Relaxed structures from a DFT study of an O vacancy near the interface of SiO2 on Si0.75Ge0.25(110) strained to Si

They can include metastable forms and reference structures, such as a clean host or a free molecule. Learned potentials proposed many of the starting structures, and made any amorphous part.

A periodic cell (Ge24H6O72Si128, charge +1, net moment 1 μB), relaxed in HSE06:
230
Lattice="10.8886 0 0 0 11.5491 0 -0.1192 0.8476 31.2664" pbc="T T T"
Si 1.525 4.109 0.575
Si 1.506 0.344 0.66
Si 7.946 2.184 0.663
Si 2.872 6.057 0.694
Si 7.97 6.094 0.702
Si 1.475 7.919 0.691
Si 2.734 9.902 0.738
Si 2.915 2.218 0.803
Si 8.078 9.951 0.826
Si 6.644 0.238 0.866
Si 6.689 4.149 0.874
Si 6.717 8.055 0.888
Si 0.006 0.32 2.528
Si 9.503 2.219 2.479
Si 0.025 4.135 2.473
Si 9.506 6.037 2.505
Ge 0.019 7.967 2.597
Si 9.548 9.942 2.633
Si 4.03 6.061 2.729
Si 3.992 9.925 2.721
Si 5.357 0.26 2.794
Si 4.059 2.191 2.81
Ge 5.403 4.137 2.838
Ge 5.388 8.011 2.825
Si 8.161 2.206 4.476
Si 1.288 4.172 4.499
Si 8.201 6.055 4.513
Si 1.234 0.282 4.558
Si 6.789 0.302 4.626
Si 2.666 6.059 4.614
Si 1.304 7.957 4.628
Ge 8.185 9.916 4.609
Ge 2.611 2.208 4.655
Si 6.863 4.141 4.677
Si 6.828 7.956 4.69
Ge 2.642 9.918 4.655
Si 10.843 0.252 6.516
Ge 9.463 2.178 6.488
Ge -0.024 4.159 6.496
Si 4.081 6.051 6.508
Si 9.498 6.099 6.469
Si 5.458 0.266 6.563
Ge 4.077 2.215 6.594
Si 5.466 4.153 6.559
Si 5.428 7.981 6.578
Si 10.859 7.991 6.556
Si 4.084 9.91 6.571
Si 9.509 9.897 6.585
Ge 8.112 6.07 8.409
Ge 1.34 0.272 8.469
Si 6.788 0.272 8.489
Si 2.695 2.225 8.527
Si 8.116 2.196 8.47
Si 1.332 4.111 8.475
Si 6.768 4.107 8.489
Ge 2.71 6.056 8.471
Si 1.337 8.005 8.472
Si 6.74 8.014 8.526
Si 2.734 9.881 8.499
Si 8.136 9.903 8.493
Si 9.48 2.19 10.391
Si -0.022 4.086 10.393
Ge 5.402 4.126 10.444
Si 4.067 6.09 10.427
Ge 9.542 6.067 10.368
Si 0.01 8.027 10.415
Si 9.505 9.903 10.402
Ge 5.396 11.819 10.439
Si 10.841 11.823 10.426
Si 4.001 2.203 10.456
Si 5.416 7.992 10.473
Si 4.027 9.867 10.464
Si 8.123 2.192 12.317
Si 1.307 4.098 12.33
Ge 2.659 6.067 12.346
Ge 8.121 6.054 12.335
Si 1.328 11.805 12.341
Si 2.66 2.184 12.375
Si 6.773 4.093 12.387
Si 1.297 8.028 12.384
Si 6.733 7.994 12.421
Si 2.694 9.905 12.402
Ge 8.148 9.9 12.369
Si 6.767 11.837 12.395
Si 9.524 6.063 14.239
Si 4.041 2.166 14.273
Ge 9.505 2.213 14.257
Si -0.004 4.149 14.268
Si 5.402 4.067 14.286
Ge 4.087 6.067 14.325
Si -0.046 7.983 14.317
Ge 0 11.773 14.329
Si 5.404 11.827 14.31
Si 5.406 8.039 14.374
Si 4.018 9.924 14.367
Si 9.464 9.862 14.358
Si 1.458 4.092 16.11
Ge 8.041 6.06 16.089
Si 2.769 2.155 16.227
Si 6.716 4.089 16.208
Si 8.051 9.915 16.241
Ge 8.168 2.188 16.277
Si 2.712 6.035 16.263
Ge 1.296 7.973 16.312
Si 1.348 11.843 16.305
Si 6.72 11.821 16.256
Si 6.67 8.017 16.365
Si 2.702 9.911 16.353
Si 9.504 5.969 17.903
Si 0.156 4.212 17.989
Si 5.398 4.078 18.15
Si 9.406 10.008 18.125
Si 4.089 2.145 18.183
Si 9.655 2.344 18.168
Si 3.994 5.95 18.22
Si 10.63 7.999 18.163
Si 5.414 11.748 18.215
Si -0.027 11.839 18.23
Si 5.284 7.893 18.353
Si 3.973 9.921 18.37
O 8.531 5.551 19.178
H 3.17 2.182 19.358
O 0.97 4.378 19.424
O 8.692 2.807 19.451
O 6.365 4.074 19.501
O 8.554 10.148 19.543
O 3.113 5.892 19.613
O 0.875 11.62 19.591
O 6.355 11.629 19.572
O 3.086 10.195 19.748
Si 7.937 4.186 19.79
O 6.157 7.61 19.788
Si 1.821 5.34 20.402
Si 0.203 7.944 20.437
Si 1.735 10.636 20.543
Si 7.443 10.849 20.458
O 0.96 6.596 20.93
O 0.956 9.283 20.942
H 9.764 7.94 21.094
Si 6.194 8.143 21.286
O 6.795 9.624 21.341
O 8.161 4.449 21.373
O 8.047 11.934 21.49
O 2.232 4.508 21.713
O 1.954 11.405 21.936
O 4.773 8.099 22.029
O 7.184 7.093 22.314
O 4.708 3.996 22.453
Si 7.899 5.459 22.527
O 2.918 2.108 22.604
Si 3.133 3.695 22.738
O 6.579 2.213 22.829
Si 7.63 0.999 22.925
O 9.185 6.259 23.142
Si 1.998 0.909 23.154
Si 5.886 3.517 23.452
O 0.585 1.539 23.648
O 6.96 4.744 23.594
Si 4.54 8.322 23.622
O 8.46 9.117 23.614
O 8.907 1.536 23.713
Si 8.311 7.534 23.68
O 6.897 11.343 23.715
O 3.333 9.305 23.939
O 5.944 8.929 24.191
O 2.829 4.084 24.288
O 4.205 6.872 24.254
Si 7.209 9.924 24.369
O 2.66 11.735 24.448
Si 10.212 1.423 24.679
O 0.869 9.923 24.778
O 5.253 3.272 24.919
Si 2.448 10.214 24.953
H 0.463 9.118 25.1
O 7.969 7.117 25.183
Si 3.84 3.8 25.532
O 10.093 2.658 25.744
Si 3.688 6.705 25.788
O 2.096 7.008 25.907
O 7.615 10.156 25.901
O 10.397 7.197 26.198
O 9.052 4.966 26.344
O 4.034 5.216 26.3
Si 8.91 6.563 26.406
O 3.254 2.68 26.51
O 2.93 9.969 26.478
H 6.611 0.846 26.596
O 4.484 7.839 26.602
Si 9.463 3.517 26.956
Si 0.915 7.077 27.008
Si 6.774 11.006 27.021
O 5.353 10.297 27.16
Si 4.143 9.268 27.292
O 8.149 2.864 27.644
O 8.232 7.107 27.747
O 1.394 1.326 27.823
O 1.085 8.364 27.943
Si 2.675 2.294 27.959
O 0.985 5.811 27.961
O 10.507 3.676 28.18
O 7.524 10.91 28.437
O 9.894 12.064 28.59
O 2.204 3.643 28.717
O 9.733 9.47 28.716
O 3.789 1.52 28.834
O 3.918 8.903 28.846
Si 0.836 4.488 28.852
O 7.419 4.998 28.945
Si 7.476 3.401 29.024
Si 0.565 12.16 29.01
O 5.953 2.893 29.101
Si 7.47 6.588 29.074
O 5.964 7.177 29.124
Si 0.397 9.227 29.107
Si 8.965 10.839 29.116
O 1.145 10.659 29.181
Si 4.825 2.103 29.933
Si 4.797 8.01 29.885
O 8.327 2.953 30.334
O 0.686 1.373 30.427
O 0.578 4.857 30.397
O 8.348 7 30.373
O 0.492 8.55 30.56
O 3.791 7.013 30.665
O 8.856 10.903 30.713
O 5.545 0.943 30.79
O 3.997 3.067 30.926
O 5.53 9.022 30.898
H 3.564 10.769 30.869
H 5.608 5.05 31.012

A periodic cell (Ge24H6O72Si128), relaxed in HSE06:
230
Lattice="10.8886 0 0 0 11.5491 0 -0.1192 0.8476 31.2664" pbc="T T T"
Si 1.494 4.114 0.54
Si 1.478 0.339 0.639
Si 7.919 2.183 0.637
Si 7.941 6.094 0.639
Si 2.844 6.066 0.665
Si 1.446 7.923 0.681
Si 2.711 9.9 0.732
Si 2.887 2.221 0.775
Si 6.664 4.15 0.85
Si 6.687 8.05 0.85
Si 8.046 9.95 0.806
Si 6.615 0.237 0.852
Si 10.876 0.32 2.517
Si 9.48 2.219 2.46
Si 0.006 4.136 2.455
Si 9.476 6.035 2.469
Ge -0.009 7.965 2.588
Si 9.521 9.943 2.616
Si 4.013 6.056 2.702
Si 3.977 9.921 2.712
Si 5.336 0.263 2.787
Si 4.032 2.192 2.791
Ge 5.389 4.134 2.826
Ge 5.376 8.004 2.804
Si 1.221 0.279 4.549
Si 8.149 2.203 4.468
Si 1.271 4.171 4.488
Si 8.19 6.051 4.5
Si 6.772 0.301 4.62
Ge 2.598 2.208 4.649
Si 2.655 6.055 4.597
Si 1.286 7.951 4.62
Ge 8.171 9.914 4.602
Si 6.847 4.138 4.671
Si 6.814 7.951 4.676
Ge 2.631 9.912 4.65
Si 10.839 0.247 6.514
Ge 9.455 2.173 6.481
Ge 10.859 4.155 6.497
Si 4.071 6.047 6.498
Si 9.487 6.094 6.471
Si 5.449 0.262 6.564
Ge 4.066 2.213 6.594
Si 5.461 4.15 6.564
Si 5.424 7.974 6.573
Si 10.853 7.984 6.558
Si 4.075 9.902 6.571
Si 9.501 9.892 6.58
Ge 8.116 6.063 8.431
Ge 1.34 0.266 8.471
Si 6.783 0.265 8.492
Si 2.695 2.222 8.537
Si 8.115 2.189 8.469
Si 1.328 4.106 8.483
Si 6.766 4.102 8.5
Ge 2.711 6.05 8.471
Si 1.33 7.997 8.481
Si 6.739 8.007 8.526
Si 2.733 9.871 8.508
Si 8.137 9.897 8.497
Si 9.483 2.182 10.39
Si -0.017 4.079 10.412
Si 4.073 6.083 10.429
Ge 9.54 6.058 10.409
Si 0.014 8.017 10.436
Si 9.509 9.896 10.41
Si -0.04 11.816 10.435
Ge 5.4 11.809 10.45
Si 4.006 2.198 10.472
Ge 5.413 4.12 10.47
Si 5.427 7.982 10.482
Si 4.03 9.854 10.477
Si 8.132 2.184 12.318
Si 1.345 11.796 12.35
Si 2.675 2.18 12.4
Si 1.315 4.093 12.352
Si 6.783 4.085 12.425
Ge 8.138 6.044 12.404
Ge 2.672 6.057 12.351
Si 1.303 8.013 12.412
Si 6.745 7.983 12.437
Si 2.705 9.89 12.425
Ge 8.165 9.89 12.387
Si 6.776 11.825 12.405
Ge 9.525 2.206 14.244
Si 4.061 2.161 14.304
Si 0.015 4.143 14.304
Si 5.428 4.06 14.343
Ge 4.102 6.054 14.327
Si 9.53 6.05 14.336
Ge 0.023 11.768 14.338
Si 5.417 11.812 14.325
Si -0.023 7.963 14.365
Si 5.426 8.022 14.392
Si 9.492 9.849 14.375
Si 4.032 9.906 14.396
Si 1.475 4.082 16.154
Ge 8.072 6.041 16.233
Si 8.071 9.89 16.249
Si 2.804 2.157 16.27
Ge 8.2 2.181 16.258
Si 6.739 4.075 16.285
Si 2.752 6.012 16.274
Si 1.38 11.836 16.311
Si 6.754 11.811 16.255
Ge 1.313 7.944 16.376
Si 6.681 8.009 16.39
Si 2.713 9.899 16.387
Si 9.683 2.304 18.147
Si 0.2 4.179 18.064
Si 9.516 5.907 18.095
Si 9.42 9.953 18.138
Si 4.141 2.165 18.229
Si 4.069 5.962 18.215
Si -0.03 11.793 18.199
Si 5.452 11.763 18.215
Si 5.492 4.083 18.29
Si 10.656 7.952 18.256
Si 5.292 7.936 18.379
Si 3.983 9.964 18.407
H 3.206 2.147 19.391
O 8.655 2.691 19.372
O 8.667 5.436 19.436
O 1.05 4.332 19.485
O 3.113 5.97 19.55
O 8.578 10.127 19.545
O 6.421 11.651 19.538
O 6.449 4.068 19.644
O 0.837 11.567 19.572
O 6.148 7.654 19.779
O 3.116 10.306 19.784
Si 8.032 4.051 19.995
Si 1.92 5.336 20.417
Si 0.284 7.922 20.534
Si 7.455 10.828 20.458
Si 1.734 10.671 20.572
O 1.035 6.553 20.998
O 1.075 9.26 20.993
H 9.864 7.933 21.215
Si 6.206 8.127 21.32
O 6.762 9.645 21.313
O 8.412 3.956 21.547
O 8.064 11.9 21.497
O 2.512 4.515 21.661
O 1.814 11.535 21.927
O 4.726 8.185 21.99
O 7.097 7.112 22.243
O 3.051 2.102 22.583
O 4.951 3.922 22.581
Si 3.349 3.679 22.729
Si 7.686 0.788 23.004
Si 1.915 1.08 23.111
O 6.497 1.875 23.066
Si 8.813 4.351 23.061
O 9.243 5.941 23.122
O 0.588 1.98 23.448
Si 8.171 7.127 23.477
Si 6.049 3.319 23.624
Si 4.51 8.386 23.583
O 8.525 8.72 23.643
O 8.994 1.352 23.729
O 7.368 4.228 23.834
O 7.164 11.049 23.782
O 3.395 9.494 23.912
Si 10.061 2.523 24.045
O 2.918 4.076 24.246
O 4.02 6.958 24.187
O 5.933 8.826 24.219
Si 7.353 9.589 24.393
O 2.383 11.856 24.459
H 0.594 8.909 24.682
O 0.846 9.831 24.71
Si 2.38 10.295 24.899
O 7.81 6.795 25.043
O 5.292 3.248 25.062
Si 3.859 3.825 25.548
O 10.086 2.69 25.677
Si 3.563 6.741 25.725
O 1.959 6.98 25.852
O 7.675 9.813 25.962
O 10.26 7.196 26.164
O 3.984 5.276 26.262
Si 8.781 6.518 26.31
O 9.05 4.937 26.388
O 2.874 10.08 26.439
H 6.824 12.194 26.379
O 3.197 2.738 26.521
O 4.329 7.875 26.565
Si 9.454 3.483 26.941
Si 6.839 10.836 26.921
Si 0.781 7.067 26.954
O 5.34 10.294 27.059
Si 4.079 9.331 27.225
O 8.135 2.826 27.627
O 8.086 7.09 27.643
O 1.361 1.333 27.827
O 0.859 5.788 27.909
O 1.024 8.328 27.917
Si 2.63 2.314 27.957
O 10.491 3.593 28.18
O 7.486 10.845 28.402
O 9.857 12.032 28.567
O 2.166 3.659 28.736
O 9.693 9.435 28.731
O 3.744 1.529 28.83
Si 0.78 4.482 28.827
O 3.898 8.982 28.801
O 7.359 4.981 28.918
Si 7.452 3.385 28.99
Si 7.39 6.578 29
Si 0.526 12.14 28.987
O 5.935 2.862 29.085
O 5.885 7.167 29.089
Si 0.365 9.205 29.083
Si 8.922 10.811 29.091
O 1.112 10.639 29.152
Si 4.743 8.049 29.828
Si 4.796 2.093 29.917
O 8.302 2.957 30.314
O 8.28 6.998 30.3
O 0.638 1.338 30.42
O 0.527 4.873 30.376
O 0.478 8.543 30.548
O 3.723 7.064 30.615
O 8.809 10.912 30.691
O 5.504 0.933 30.788
O 3.985 3.068 30.919
O 5.499 9.025 30.866
H 3.539 10.759 30.862
H 5.562 5.052 31.007

A periodic cell (Ge48H12O145Si256, charge +2), relaxed in HSE06:
461
Lattice="10.8886 11.5491 0 -10.8886 11.5491 0 -0.1192 0.8476 31.2664" pbc="T T T"
Si 1.512 4.102 0.554
Si 1.529 15.65 0.596
Si 2.868 6.042 0.682
Si -2.917 6.088 0.65
Si 1.473 7.907 0.667
Si -8.16 9.891 0.736
Si 2.736 9.886 0.734
Si -9.392 11.881 0.657
Si 1.505 11.874 0.654
Si -2.949 13.719 0.669
Si 7.941 13.721 0.665
Si -2.92 17.626 0.698
Si 2.872 17.598 0.707
Si 1.472 19.457 0.697
Si 8.072 9.934 0.83
Si -2.812 9.952 0.817
Si -7.985 13.762 0.793
Si 2.91 13.75 0.812
Si -4.167 8.046 0.86
Si 6.713 8.037 0.881
Si -4.257 11.777 0.871
Si 6.642 11.772 0.872
Si -4.202 15.686 0.875
Si 6.689 15.693 0.859
Si 0.003 0.311 2.53
Si -1.387 2.211 2.478
Si 0.02 4.129 2.462
Si -1.391 6.029 2.477
Si 0.003 11.855 2.522
Si -1.384 13.757 2.479
Si 0.022 15.675 2.483
Si -1.383 17.578 2.504
Ge 0.017 7.955 2.58
Si -1.345 9.93 2.628
Ge 0.017 19.508 2.602
Si -1.344 21.481 2.635
Si 4.022 6.049 2.722
Si -6.897 9.911 2.717
Si 3.991 9.911 2.72
Si 4.04 17.604 2.732
Ge -5.487 8.006 2.811
Ge 5.385 7.996 2.819
Si -5.542 11.802 2.797
Si 5.354 11.797 2.798
Si -6.843 13.731 2.803
Si 4.063 13.732 2.813
Ge -5.495 15.675 2.836
Ge 5.411 15.68 2.833
Si 1.282 4.165 4.492
Si -2.686 6.05 4.502
Si -2.729 13.747 4.476
Si 8.161 13.748 4.476
Si 1.292 15.714 4.505
Si -2.689 17.597 4.513
Si 2.662 6.05 4.609
Si 1.299 7.947 4.619
Ge -2.702 9.91 4.608
Ge 8.184 9.909 4.611
Si -9.654 11.821 4.558
Si -4.101 11.843 4.624
Si 1.237 11.823 4.553
Si 6.789 11.843 4.629
Si 2.672 17.602 4.615
Si 1.306 19.497 4.631
Si 6.826 7.948 4.687
Si -4.059 7.95 4.685
Ge -8.243 9.909 4.655
Ge 2.641 9.907 4.654
Ge -8.284 13.752 4.654
Ge 2.614 13.75 4.658
Si -4.029 15.683 4.673
Si 6.865 15.685 4.677
Si -0.044 0.243 6.517
Ge -1.425 2.169 6.486
Ge -0.026 4.153 6.494
Si 4.079 6.045 6.504
Si -1.393 6.093 6.467
Si -0.041 11.795 6.515
Ge -1.423 13.72 6.487
Ge -0.021 15.702 6.502
Si -1.389 17.641 6.471
Si 4.084 17.595 6.51
Si -5.455 7.976 6.576
Si -0.03 7.983 6.553
Si 5.429 7.973 6.577
Si -6.801 9.903 6.572
Si -1.376 9.893 6.585
Si 4.084 9.902 6.572
Si -5.429 11.811 6.562
Si 5.459 11.808 6.566
Ge -6.813 13.758 6.591
Ge 4.08 13.758 6.599
Si -5.424 15.696 6.557
Si 5.47 15.698 6.562
Si -0.028 19.531 6.559
Si -1.378 21.438 6.587
Ge -2.772 6.066 8.419
Ge -2.772 17.614 8.415
Si 1.33 4.109 8.475
Ge 2.71 6.053 8.469
Si -4.144 8.012 8.526
Si 1.335 8.001 8.473
Si 6.742 8.009 8.525
Si -8.151 9.877 8.5
Si -2.748 9.901 8.495
Si 2.735 9.876 8.501
Si 8.138 9.898 8.496
Ge -9.546 11.817 8.47
Si -4.097 11.819 8.488
Ge 1.345 11.819 8.472
Si 6.789 11.816 8.493
Si -2.767 13.742 8.471
Si 8.118 13.74 8.468
Si -8.194 13.772 8.525
Si 2.701 13.771 8.534
Si -4.117 15.652 8.486
Si 1.337 15.658 8.482
Si 6.772 15.653 8.495
Ge 2.715 17.603 8.474
Si 1.339 19.551 8.475
Si -1.406 2.188 10.388
Si -0.021 4.085 10.397
Ge -1.348 6.066 10.388
Si 4.07 6.087 10.424
Si 0.012 8.025 10.422
Si -1.38 9.904 10.407
Ge -5.49 11.818 10.436
Si -0.04 11.822 10.433
Ge 5.398 11.812 10.444
Si -1.401 13.739 10.393
Si -0.013 15.633 10.403
Ge -5.483 15.673 10.441
Ge -1.341 17.613 10.376
Si 4.076 17.638 10.428
Si 0.015 19.574 10.42
Si -1.381 21.449 10.405
Si -0.045 23.369 10.428
Si -5.465 7.991 10.476
Si 5.42 7.986 10.474
Si -6.857 9.865 10.465
Si 4.028 9.861 10.467
Si 4.008 13.75 10.464
Si -6.887 13.751 10.454
Ge 5.41 15.674 10.455
Si 1.306 4.101 12.335
Ge 2.661 6.067 12.342
Si -9.556 11.804 12.342
Si 1.34 11.806 12.349
Si -2.758 13.743 12.319
Si 8.122 13.741 12.31
Si 1.32 15.647 12.34
Ge -2.758 17.602 12.348
Ge 2.671 17.616 12.347
Ge -2.764 6.057 12.367
Si -4.15 7.998 12.428
Si 1.297 8.025 12.395
Si 6.739 7.99 12.423
Si -8.188 9.905 12.405
Ge -2.734 9.905 12.377
Si 2.698 9.901 12.409
Ge 8.152 9.898 12.374
Si -4.117 11.841 12.39
Si 6.769 11.834 12.4
Si -8.228 13.736 12.373
Si 2.675 13.733 12.388
Si -4.11 15.643 12.383
Si 6.778 15.644 12.403
Si 1.307 19.574 12.388
Ge -1.381 2.215 14.24
Si -0.011 4.156 14.272
Si -1.375 6.067 14.289
Ge 4.085 6.067 14.322
Si -0.048 7.982 14.333
Si -5.48 11.831 14.303
Ge 0.015 11.777 14.34
Si 5.413 11.823 14.322
Si -6.848 13.718 14.272
Si 4.056 13.719 14.291
Ge -1.367 13.765 14.255
Si -5.485 15.618 14.278
Si 5.42 15.62 14.316
Si 0.015 15.699 14.284
Si -1.348 17.611 14.253
Ge 4.102 17.617 14.321
Si -0.029 19.53 14.327
Ge -0.001 23.327 14.326
Si -5.47 8.043 14.384
Si 5.413 8.032 14.376
Si -6.863 9.926 14.371
Si -1.415 9.868 14.367
Si 4.026 9.92 14.373
Si -1.412 21.407 14.358
Si 1.436 4.099 16.12
Si 1.478 15.647 16.132
Ge -2.822 17.601 16.113
Ge -2.835 6.066 16.172
Si -2.828 9.916 16.249
Si 8.066 9.906 16.241
Si -4.155 11.826 16.238
Si -8.14 13.716 16.215
Si -4.158 15.636 16.191
Si 2.696 6.04 16.252
Ge 1.277 7.976 16.341
Si -9.55 11.847 16.306
Si 1.368 11.85 16.32
Si 6.749 11.823 16.256
Ge -2.704 13.739 16.273
Si 2.793 13.713 16.253
Ge 8.186 13.745 16.261
Si 6.727 15.642 16.251
Si 2.744 17.586 16.266
Ge 1.32 19.52 16.323
Si -4.217 8.028 16.384
Si 6.689 8.008 16.361
Si -8.185 9.932 16.353
Si 2.702 9.906 16.355
Si -1.36 17.502 17.937
Si 0.159 4.212 18.024
Si -1.395 5.956 18.02
Si 0.191 15.75 18.027
Si -1.488 10.005 18.149
Si -5.492 15.635 18.113
Si -1.473 21.532 18.13
Si -1.236 2.339 18.162
Si 3.999 5.959 18.186
Si -0.257 7.997 18.225
Si -5.472 11.793 18.184
Si -0.019 11.827 18.238
Si 5.442 11.756 18.213
Si -6.813 13.717 18.156
Si 4.126 13.711 18.209
Si -1.215 13.887 18.169
Si 5.445 15.647 18.225
Si 4.04 17.53 18.217
Si -0.233 19.53 18.18
Si -0.04 23.381 18.232
Si 5.287 7.891 18.333
Si -5.613 7.955 18.371
Si 3.998 9.933 18.351
Si -6.919 9.97 18.369
O -2.327 17.089 19.227
O -2.299 5.509 19.329
H -7.715 13.748 19.345
O 1.003 4.375 19.447
H 3.198 13.705 19.378
O 8.641 14.305 19.399
O 8.554 10.1 19.546
O -4.493 11.758 19.518
O -2.185 14.344 19.451
O -4.521 15.62 19.463
O 1.016 15.894 19.466
O 3.139 5.908 19.591
O -2.355 10.18 19.552
O -10.053 11.605 19.609
O 0.878 11.614 19.613
O 6.37 11.604 19.579
O 6.39 15.644 19.583
O 3.107 17.503 19.576
O 3.124 10.221 19.741
O -7.8 10.269 19.747
O 6.128 7.569 19.784
O -4.784 7.751 19.805
Si -2.957 15.715 19.779
Si -2.922 4.137 19.919
Si 1.866 5.347 20.403
Si -3.477 10.914 20.431
Si 1.878 16.892 20.405
Si 0.251 7.96 20.497
Si 1.778 10.647 20.539
Si 7.444 10.804 20.46
Si 0.239 19.464 20.455
Si -9.162 10.64 20.552
O 1.008 20.798 20.94
O 1.021 6.604 20.956
O 1.035 9.296 20.997
O 0.973 18.104 20.967
H -1.087 19.477 21.118
H -1.058 7.975 21.174
Si 6.16 8.107 21.277
Si -4.764 8.259 21.33
O 6.772 9.579 21.33
O -4.207 9.783 21.326
O -2.795 15.928 21.384
O -2.621 4.175 21.48
O 8.049 11.855 21.524
O -2.835 11.997 21.468
O 2.336 4.515 21.696
O 2.41 16.077 21.692
O 2.024 11.47 21.919
O 4.745 8.068 22.034
O -6.241 8.297 22.004
O -9.004 11.402 21.959
O -3.893 7.291 22.315
O -3.734 18.594 22.306
O -6.112 15.437 22.486
Si -3.027 16.981 22.507
O -7.975 13.627 22.578
O 3.123 13.705 22.561
O 4.912 15.637 22.557
Si -7.709 15.202 22.726
Si 3.334 15.309 22.732
Si -2.181 4.631 22.939
Si -3.192 12.48 22.946
O 6.54 13.636 22.875
O -1.712 6.188 23.031
Si 7.595 12.431 22.962
O -4.184 13.727 23.038
Si 2.249 12.496 23.116
O -1.713 17.762 23.096
Si -8.94 12.473 23.157
O -0.975 3.707 23.457
Si -2.779 7.32 23.504
Si -4.964 15.037 23.544
Si 6.053 15.02 23.544
O 0.554 1.593 23.625
Si 4.501 8.273 23.627
Si -6.421 8.413 23.607
O -1.781 12.988 23.64
O -3.901 16.276 23.64
O -2.458 20.613 23.604
O -2.452 8.919 23.683
O 6.814 11.233 23.713
O 0.832 13.185 23.724
Si -2.576 19.033 23.658
O -3.553 4.415 23.799
O -3.746 11.279 23.815
O 8.875 12.849 23.821
O 3.294 9.273 23.944
O -7.682 9.313 23.992
Si -0.782 2.276 24.19
O 4.127 6.828 24.243
O 5.911 8.835 24.221
O -5.061 9.065 24.227
O 4.188 18.481 24.222
O 2.852 4.039 24.272
O 2.91 15.623 24.272
Si -3.631 9.788 24.415
Si 7.174 9.84 24.384
O 2.853 11.767 24.419
Si -0.525 13.406 24.434
O -8.301 11.772 24.471
O 0.881 10.192 24.763
H 0.402 9.367 24.859
Si 2.493 10.268 24.944
O 0.78 21.551 24.903
Si -8.516 10.26 25.007
O -5.618 14.844 25.003
O 5.316 14.801 24.979
O -3.061 6.899 25.061
O -2.898 18.602 25.164
H 0.384 20.733 25.198
Si 3.907 15.368 25.542
Si -7.073 15.334 25.556
O -0.822 2.536 25.79
Si 3.585 6.684 25.774
O -0.745 14.145 25.788
Si 3.706 18.287 25.758
O 1.997 6.992 25.854
O 7.606 10.076 25.907
O 2.102 18.533 25.907
O -3.273 10.012 25.971
O -0.603 7.164 26.137
O -0.479 18.719 26.191
O -1.843 4.9 26.331
O 3.942 5.209 26.318
Si -2.088 6.496 26.3
O -1.781 16.47 26.314
O 4.084 16.802 26.273
Si -1.958 18.083 26.393
O -7.983 10.023 26.52
O 2.916 9.998 26.476
H -4.22 12.317 26.501
O -7.657 14.2 26.513
O 3.258 14.271 26.516
O 4.387 7.82 26.58
O -6.424 7.879 26.592
H 6.622 12.337 26.581
Si 0.798 7.055 26.945
Si -1.444 3.463 26.963
Si -4.106 10.952 27.017
Si 6.774 10.951 27.016
Si -1.418 15.067 27.021
Si 0.93 18.61 27.006
O 5.345 10.247 27.142
O -5.554 10.32 27.219
Si -6.77 9.294 27.306
Si 4.112 9.251 27.287
O -2.73 14.385 27.645
O -2.753 7.059 27.652
O 8.127 14.37 27.656
O -2.649 18.601 27.731
O -9.519 12.86 27.835
O 1.406 12.879 27.798
O 0.902 5.792 27.908
O 1.003 8.342 27.88
O 1.082 19.89 27.949
Si -8.244 13.831 27.964
Si 2.692 13.845 27.959
O 0.971 17.332 27.951
O -0.401 3.625 28.189
O -0.355 15.191 28.204
O 7.509 10.852 28.438
O -3.368 10.957 28.446
O 9.872 12.031 28.592
O -0.976 12.062 28.558
O 2.182 3.649 28.696
O -1.187 9.475 28.73
O 2.218 15.183 28.737
O -1.162 20.983 28.722
Si 0.803 4.481 28.827
O 3.901 8.885 28.842
O -7.13 13.061 28.845
O 3.791 13.05 28.83
O -3.484 4.974 28.946
O -7.003 8.891 28.852
Si 0.86 16.032 28.875
O -3.481 16.516 28.912
Si -3.453 6.569 29.021
Si -10.348 12.14 29.014
Si 0.585 12.14 28.986
Si -3.435 14.922 29.028
Si 7.466 14.929 29.028
O -4.963 7.149 29.106
Si 0.372 9.209 29.074
O 1.147 10.632 29.123
Si 8.953 10.803 29.118
Si -1.927 10.861 29.117
O -4.95 14.409 29.08
O 5.942 14.426 29.112
Si -3.43 18.108 29.061
O -4.932 18.708 29.093
Si 0.392 20.754 29.114
O 1.129 22.19 29.189
Si -6.111 7.995 29.875
Si 4.793 7.991 29.871
Si -6.083 13.636 29.933
Si 4.821 13.63 29.942
O -2.563 7.004 30.311
O -2.576 14.484 30.331
O 8.32 14.483 30.338
O 0.568 4.866 30.375
O -10.228 12.901 30.434
O 0.71 12.894 30.406
O 0.583 16.405 30.41
O -2.555 18.514 30.36
O 0.502 8.538 30.527
O 0.492 20.073 30.565
O 3.796 6.991 30.657
O 8.845 10.872 30.714
O -2.021 10.955 30.714
O 3.778 18.55 30.669
O -5.357 12.485 30.794
O 5.54 12.469 30.796
O -5.363 9.008 30.879
O 5.537 8.998 30.88
H -7.331 10.754 30.866
H 3.566 10.759 30.864
O -6.896 14.618 30.921
O 3.985 14.592 30.929
H -5.27 16.585 31.001
H 5.593 16.576 31.01
